* ordered Ge₀.₅Si₀.₅O₂ (space group P2₁, no. 4): GGA-PBE mean distance from the Ge site to its 4 nearest neighbours 1.761 Å
* MgGeZn₂O₄ (space group Cm, no. 8): GGA-PBEsol mean distance from the Ge site to its 4 nearest neighbours 2.180 Å
* Si2GeO6 (space group C2): GGA-PBEsol mean distance from the Ge site to its 4 nearest neighbours 1.740 Å
* MgCdGe₂O₄ (space group Pm, no. 6): r2SCAN meta-GGA mean distance from the Ge site to its 4 nearest neighbours 2.042 Å
* SnGe2O6 (space group C2): GGA-PBEsol mean distance from the Ge site to its 4 nearest neighbours 1.759 Å
* ordered Ge₀.₁₂₅Si₀.₈₇₅ (space group Cm, no. 8): GGA-PBEsol mean distance from the Ge site to its 4 nearest neighbours 2.390 Å
* Cd2GeSiN4 (space group Pc): GGA-PBE mean distance from the Ge site to its 4 nearest neighbours 1.873 Å
* Mg2H2GeO5 (space group Imm2), on the lattice of Mg2H2SiO5: GGA-PBEsol (remark: doubtful) mean distance from the Ge site to its 4 nearest neighbours 1.745 Å
* MgZnGe₂O₆ (space group Cm, no. 8): GGA-PBEsol mean distance from the Ge site to its 4 nearest neighbours 1.781 Å
* ordered Ge₀.₄Si₀.₆ (space group C2/m, no. 12): r2SCAN meta-GGA mean distance from the Ge site to its 4 nearest neighbours 2.418 Å
* GeO2 (space group C2/c): GGA-PBE mean distance from the Ge site to its 4 nearest neighbours 1.759 Å
* MgGeO₃ (space group C2/m, no. 12): GGA-PBE mean distance from the Ge site to its 4 nearest neighbours 1.796 Å
* Hf₂GeSiO₈ (space group I-4m2, no. 119): GGA-PBEsol (remark: doubtful) mean distance from the Ge site to its 4 nearest neighbours 1.739 Å
* MgGeO₂ (space group Pm, no. 6): GGA-PBE mean distance from the Ge site to its 4 nearest neighbours 2.234 Å